DFT results

[RPBE] grain-boundary diffusion of O along the (11-24)[1-100] symmetric tilt boundary of hcp Ru (remark: the same calculation in r2SCAN missed its lab check): activation energy including any defect formation (along [1-100]) = 1.15 eV, activation energy including any defect formation (along [22-4-3]) = 1.14 eV, activation energy in the easiest direction minus the bulk's = 0.16 eV, activation energy in the easiest direction minus the bulk's, plus the segregation energy = -1.66 eV
[r2SCAN+rVV10] intragranular diffusion of Ag in bulk Cu (remark: the same calculation in r2SCAN missed its lab check): activation energy including any defect formation = 1.92 eV
[DFT-r2SCAN] Ru diffusion along the Σ5 (001) twist grain boundary in fcc Ir (remark: this method missed its lab check): activation energy including any defect formation (along [310]) = 2.74 eV, activation energy including any defect formation (along [-130]) = 2.76 eV
[DFT-r2SCAN] Sn atom migration along the coincidence-matched Ir(111)/TiN(111) heterointerface with Ti-terminated TiN, 16:13 lattice match, 13.9° rotation, strains of 0.8% and 0.8% in TiN (remark: this method missed its lab check; an idealized interface; metastable, as the host can rebuild around the defect): activation energy including any defect formation (along [-101]) = 3.53 eV, activation energy including any defect formation (along [1-21]) = 3.53 eV, activation energy in the easiest direction minus the bulk's = -0.35 eV, activation energy in the easiest direction minus the bulk's, plus the segregation energy = -0.73 eV
[DFT-PBEsol] Zn diffusion along the symmetrical [1-10] tilt boundary (Σ = 3, (111) boundary plane) in face-centred cubic Rh (remark: the same calculation in r2SCAN missed its lab check): activation energy including any defect formation (along [1-10]) = 3.50 eV, activation energy including any defect formation (along [11-2]) = 3.50 eV, activation energy in the easiest direction minus the bulk's = -0.31 eV, activation energy in the easiest direction minus the bulk's, plus the segregation energy = -0.42 eV
[RPBE] Ru diffusion along the Σ9 (114)[1-10] symmetric tilt grain boundary in bcc Mo (remark: the same calculation in r2SCAN missed its lab check): activation energy including any defect formation (along [1-10]) = 2.04 eV, activation energy including any defect formation (along [22-1]) = 2.90 eV, activation energy in the easiest direction minus the bulk's = -1.45 eV, activation energy in the easiest direction minus the bulk's, plus the segregation energy = -2.52 eV
[RPBE] intragranular diffusion of Sc in bulk Al (remark: the same calculation in r2SCAN missed its lab check): activation energy including any defect formation = 1.45 eV
[RPBE] interphase-boundary diffusion of W along coincidence-matched Mo(110)/Ti-terminated TiN(111), 14:13 lattice match, 0.8° rotation, strains of 0.2% and -2.7% in TiN (remark: the same calculation in r2SCAN missed its lab check; an idealized interface): activation energy including any defect formation (along [-111]) = 3.97 eV, activation energy including any defect formation (along [1-12]) = 3.97 eV, activation energy in the easiest direction minus the bulk's = -0.24 eV, activation energy in the easiest direction minus the bulk's, plus the segregation energy = -0.23 eV
[DFT-r2SCAN] Cl diffusion along the Rh(111)/Al-terminated α-Al2O3(0001) coincidence interface, 3:1 lattice match, 30° rotation, strains of -2.2% and -2.2% in Al2O3 (remark: this method missed its lab check; an idealized interface; the cell's two interfaces act on each other across the thin layer): activation energy including any defect formation (along [-101]) = 2.15 eV, activation energy including any defect formation (along [1-21]) = 2.15 eV, activation energy in the easiest direction minus the bulk's = -0.59 eV, activation energy in the easiest direction minus the bulk's, plus the segregation energy = -2.73 eV